DFT results

U2TiO6 (P2/c) by r2SCAN meta-GGA -> theoretical direct gap E_g^dir 0.62 eV
GeIr2Se4 (C2/m) by r2SCAN meta-GGA -> net magnetic moment μ 0.0 μ_B/atom
Na2RbH3 (Immm) by r2SCAN meta-GGA -> K_0 18 GPa
Bi2MnSr3O (P4/nmm) by r2SCAN meta-GGA -> net magnetic moment μ 0.0 μ_B/atom
BaFe2O4 (Ama2), transition: Néel by r2SCAN+U fit to orders -> Weiss temperature θ from a fit to spin-configuration energies -1331 K, spin-wave bandwidth from exchange constants fitted to magnetic orderings 135 meV, magnon velocity from energy mapping 41.7 km s⁻¹
NiPt(CN)6 (Fm-3m) by r2SCAN+rVV10 -> K_0 65 GPa
V2O3F (Pc) by r2SCAN+U -> formation energy from the elements -2.6 eV/atom
PtNa2As2 (Cmcm) by r2SCAN+rVV10 -> G-modulus 12 GPa, E 32 GPa
Cs4Pb3P4S15 (P1) by r2SCAN meta-GGA -> theoretical direct gap E_g^dir 2.61 eV
PdLi2S2 (Cmc2_1) by r2SCAN meta-GGA -> volume 17 Å³/atom
CoCaGe3 (I4mm) by r2SCAN meta-GGA -> formation energy from the elements -0.3 eV/atom
RhNiSi2 (Pmn2_1) by r2SCAN meta-GGA -> volume 13 Å³/atom